Compound	Case	Theory	Remark	Result
amorphous In-Ga-Zn-O (In:Ga:Zn = 2:3:1)	Ga atom (bonded to 4 O; 3.83 Å from the defect) at interstitial H (charge -1; as H on metal; nearest metals Ga at 1.9 Å, In at 1.9 Å, Ga at 3.0 Å, Ga at 3.2 Å and Ga at 3.3 Å)	LAK on r2SCAN geometries	such values missed their lab check; a learned potential made the glass; usually not the lowest form at this charge	C_Q (e²qQ/h) of ⁷¹Ga 9.2 MHz
a-InGaO (In:Ga = 1:2)	Ga atom (bonded to 5 O; 3.37 Å from the defect) at an O vacancy with one H 4.3 Å away (charge +1; as H on metal; the missing O was bonded to 1 In and 2 Ga; the metals nearest to the vacant site are Ga at 1.9 Å, In at 2.0 Å, Ga at 2.3 Å, In at 2.9 Å and Ga at 3.5 Å)	r2SCAN	such values missed their lab check; a learned potential made the glass	C_Q (e²qQ/h) of ⁷¹Ga 13.9 MHz; quadrupolar asymmetry 0.44
amorphous Ga-Zn oxide (Ga:Zn = 5:1)	Ga atom (bonded to 4 O; 3.52 Å from the defect) at an O vacancy (charge 0; the missing O was bonded to 3 Ga; nearest metals Ga at 1.5 Å, Ga at 1.5 Å, Ga at 2.4 Å, Ga at 2.9 Å and Ga at 3.3 Å)	HSE06 on r2SCAN geometries	such values missed their lab check; a learned potential made the glass	C_Q (e²qQ/h) of ⁷¹Ga -13.1 MHz
a-GaZnO (Ga:Zn = 2:1)	Ga atom (bonded to 5 O at 1.84 to 2.25 Å), defect-free, quenched sample 4	r2SCAN with semicore states	such values missed their lab check; a learned potential made the glass	C_Q (e²qQ/h) of ⁷¹Ga -10.8 MHz
Ga2O3 (amorphous)	Ga atom (bonded to 4 O; 3.18 Å from the defect) at interstitial H (charge -1; as a hydroxyl; nearest metals Ga at 2.5 Å, Ga at 2.6 Å, Ga at 3.1 Å, Ga at 3.1 Å and Ga at 3.2 Å)	LAK on r2SCAN geometries	such values missed their lab check; a learned potential made the glass; metals trap two of the electrons; includes a lasting rearrangement of the glass	C_Q (e²qQ/h) of ⁷¹Ga 14.3 MHz
amorphous In-Ga-Zn oxide (In:Ga:Zn = 3:2:1)	Ga atom (bonded to 4 O at 1.82 to 1.83 Å), defect-free, quenched sample 8	LAK on r2SCAN geometries	such values missed their lab check; a learned potential made the glass	C_Q (e²qQ/h) of ⁷¹Ga 10.0 MHz
amorphous In-Ga-Zn-O (In:Ga:Zn = 1:2:1)	Ga atom (bonded to 5 O; 3.34 Å from the defect) at an O vacancy holding one H (charge +1; as H on metal; the missing O was bonded to 2 In, 1 Ga and 1 Zn; nearest metals Zn at 2.0 Å, In at 2.2 Å, In at 2.3 Å, Ga at 2.5 Å and In at 3.3 Å)	r2SCAN	such values missed their lab check; a learned potential made the glass	C_Q (e²qQ/h) of ⁷¹Ga 13.1 MHz; quadrupolar asymmetry 0.57
a-InGaO (In:Ga = 1:5)	Ga atom (bonded to 4 O at 1.81 to 1.89 Å), defect-free, quenched sample 6	LAK on r2SCAN geometries	such values missed their lab check; a learned potential made the glass	C_Q (e²qQ/h) of ⁷¹Ga -15.7 MHz
amorphous In-Ga-Zn oxide (In:Ga:Zn = 1:1:4)	Ga atom (bonded to 4 O; 3.94 Å from the defect) at an O vacancy with one H 3.0 Å away (charge -1; as H on metal; the missing O was bonded to 1 In and 2 Zn; the metals nearest to the vacant site are In at 1.5 Å, Zn at 1.7 Å, Zn at 2.6 Å, Ga at 3.1 Å and Zn at 3.1 Å)	r2SCAN	such values missed their lab check; a learned potential made the glass; metals trap two of the electrons, and in HSE06 such forms are almost never as stable as charge +1	C_Q (e²qQ/h) of ⁷¹Ga -13.9 MHz; quadrupolar asymmetry 0.62
amorphous In-Ga-Zn-O (In:Ga:Zn = 1:4:1)	Ga atom (neighbours O at 1.81, 1.82, 1.86 and 1.89 Å; nearest metal Zn at 2.92 Å; 2.44 Å from the defect) at interstitial H (charge +1; as a hydroxyl; nearest metals Ga at 2.4 Å, In at 2.7 Å, Ga at 3.0 Å, Zn at 3.1 Å and Ga at 3.4 Å)	LAK on r2SCAN geometries	such values missed their lab check; a learned potential made the glass	C_Q (e²qQ/h) of ⁷¹Ga 14.9 MHz; quadrupolar asymmetry 0.84
amorphous In-Ga-Zn-O (In:Ga:Zn = 1:3:6)	Ga atom (bonded to 4 O; 2.52 Å from the defect) at an O vacancy (charge +2; the missing O was bonded to 2 Ga and 2 Zn; nearest metals Zn at 2.1 Å, Ga at 2.5 Å, Zn at 2.5 Å, Ga at 3.3 Å and Ga at 3.3 Å)	r2SCAN	such values missed their lab check; a learned potential made the glass; includes a lasting rearrangement of the glass	C_Q (e²qQ/h) of ⁷¹Ga 27.6 MHz; quadrupolar asymmetry 0.88
a-GaZnO (Ga:Zn = 1:1)	Ga atom (with a share of the trapped electrons; neighbours O at 1.87, 1.91 and 1.93 Å; nearest metal Ga at 2.49 Å; 2.54 Å from the defect) at interstitial H (charge -1; as a hydroxyl; nearest metals Ga at 2.5 Å, Zn at 2.6 Å, Zn at 2.8 Å, Zn at 2.8 Å and Ga at 3.1 Å)	LAK on r2SCAN geometries	such values missed their lab check; a learned potential made the glass; metals trap two of the electrons; includes a lasting rearrangement of the glass	C_Q (e²qQ/h) of ⁷¹Ga -20.9 MHz; quadrupolar asymmetry 0.56
a-InGaO (In:Ga = 1:1)	Ga atom (bonded to 5 O; to 4 O without the defect; 3.98 Å from the defect) at an O vacancy (charge +2; the missing O was bonded to 1 In and 2 Ga; nearest metals Ga at 1.7 Å, Ga at 1.8 Å, In at 2.1 Å, Ga at 2.9 Å and Ga at 3.2 Å)	r2SCAN	such values missed their lab check; a learned potential made the glass; includes a lasting rearrangement of the glass; the sign means little, as η is near 1	C_Q (e²qQ/h) of ⁷¹Ga 12.0 MHz; quadrupolar asymmetry 0.94
amorphous In-Ga-Zn-O (In:Ga:Zn = 1:1:2)	Ga atom (bonded to 4 O; 3.06 Å from the defect) at interstitial H (charge +1; as a hydroxyl; nearest metals Zn at 2.4 Å, Zn at 2.4 Å, Zn at 2.5 Å, In at 2.7 Å and Zn at 2.8 Å)	r2SCAN	such values missed their lab check; a learned potential made the glass; includes a lasting rearrangement of the glass	C_Q (e²qQ/h) of ⁷¹Ga 14.6 MHz; quadrupolar asymmetry 0.64
a-GaZnO (Ga:Zn = 1:2)	Ga atom (bonded to 4 O; 2.46 Å from the defect) at interstitial H (charge +1; as a hydroxyl; nearest metals Zn at 2.2 Å, Ga at 2.5 Å, Zn at 2.5 Å, Zn at 2.9 Å and Ga at 3.0 Å)	r2SCAN	such values missed their lab check; a learned potential made the glass; the sign means little, as η is near 1	C_Q (e²qQ/h) of ⁷¹Ga -15.0 MHz; quadrupolar asymmetry 0.94
amorphous In-Ga-Zn oxide (In:Ga:Zn = 3:1:2)	Ga atom (bonded to 4 O; 2.96 Å from the defect) at an O vacancy holding one H (charge -1; as H on metal; the missing O was bonded to 1 In and 2 Zn; nearest metals Zn at 1.8 Å, In at 1.9 Å, Zn at 1.9 Å, In at 3.1 Å and Ga at 3.5 Å)	HSE06 on r2SCAN geometries	such values missed their lab check; a learned potential made the glass; it may ionize in a larger cell; metals trap two of the electrons, and in HSE06 such forms are almost never as stable as charge +1	C_Q (e²qQ/h) of ⁷¹Ga 6.3 MHz
a-InGaO (In:Ga = 3:1)	Ga atom (bonded to 5 O at 1.88 to 2.04 Å), defect-free, quenched sample 8	r2SCAN with semicore states	such values missed their lab check; a learned potential made the glass	C_Q (e²qQ/h) of ⁷¹Ga 20.0 MHz
amorphous In-Ga-Zn-O (In:Ga:Zn = 10:1:1)	Ga atom (bonded to 4 O; 3.72 Å from the defect) at an O vacancy (charge +2; the missing O was bonded to 2 In and 1 Zn; nearest metals Zn at 1.7 Å, In at 2.5 Å, In at 2.6 Å, In at 3.4 Å and In at 3.5 Å)	r2SCAN	such values missed their lab check; a learned potential made the glass	C_Q (e²qQ/h) of ⁷¹Ga 14.0 MHz; quadrupolar asymmetry 0.56
amorphous In-Ga-Zn oxide (In:Ga:Zn = 3:1:1)	Ga atom (bonded to 4 O; 3.92 Å from the defect) at an O vacancy (charge +2; the missing O was bonded to 4 In; nearest metals In at 2.2 Å, In at 2.5 Å, In at 2.6 Å, In at 2.7 Å and In at 3.1 Å)	LAK on r2SCAN geometries	such values missed their lab check; a learned potential made the glass	C_Q (e²qQ/h) of ⁷¹Ga -12.0 MHz
amorphous InGaZnO4	Ga atom (bonded to 4 O; 2.84 Å from the defect) at interstitial H (charge +1; as a hydroxyl; nearest metals In at 2.5 Å, Zn at 2.5 Å, Zn at 2.5 Å, Ga at 2.8 Å and Zn at 3.1 Å)	r2SCAN	such values missed their lab check; a learned potential made the glass	C_Q (e²qQ/h) of ⁷¹Ga 15.0 MHz; quadrupolar asymmetry 0.53